Simulation summary

PBE gives the (110) surface of beta-cristobalite SiO2 (I-42d) (7.1 Å film) a mean nearest-neighbor separation of 1.589 angstrom, a film thickness (nucleus to nucleus) of 6.460 angstrom and a minimum nearest-neighbour distance of 1.527 angstrom.